DFT results

## CuSn2SbBr8 (space group P4mm)
LDA results
remark: doubtful: it includes the strain energy of another functional's geometry
ΔEf: -0.65 eV per atom

## NbW3Se8 (space group Pmm2), -3% biaxial strain in the (010) plane
GFN1-xTB (tight binding) results
average volume per atom: 17.6 Å^3/atom

## Y3GaAl4O12 (space group R3)
SevenNet-l3i5 (machine-learned potential) results
Hill-averaged shear modulus GH: 86.93 GPa
VRH-averaged elastic modulus E: 221.0 GPa
C11: 334.5 GPa
C12: 157.3 GPa
C13: 77.67 GPa
C33: 216.3 GPa

## CuZn3O4 (space group Pm)
LDA results
remark: doubtful: it includes the strain energy of another functional's geometry
ΔEf: -1.34 eV per atom